Simulation summary

With ωB97M-V//ωB97X-D3(BJ), we obtain for the gas-phase dissociative ionization e⁻ + AlH2(NHMe) → AlH2⁺ + NHMe + 2 e⁻ (remark: not checked against measurements) a thermochemical threshold energy at 0 K of 11.36 eV.

With CCSD(T)//ωB97X-D3(BJ), we obtain for the gas-phase electron–H2NCH2CH2NH2 collision process yielding the NH2CHCH2NH2⁺ fragment ion, a neutral H atom and 2 free electrons (parent molecule: ethylenediamine) a thermochemical threshold energy at 0 K of 9.28 eV.

With PBE0-D3(BJ)//ωB97X-D3(BJ), we obtain for gas-phase FeI(CO)2⁺ production via e⁻ + FeI(CO)3 → FeI(CO)2⁺ + CO + 2e⁻ (remark: not checked against measurements; a ground state's spin is unsure) a thermochemical threshold energy at 0 K of 8.73 eV.

With PBE0-D3(BJ)//ωB97X-D3(BJ), we obtain for the gas-phase dissociative electron attachment e⁻ + Ru(MeCp)H → Ru(MeCp) + H⁻ (remark: not checked against measurements) a thermochemical threshold energy at 0 K of 2.53 eV.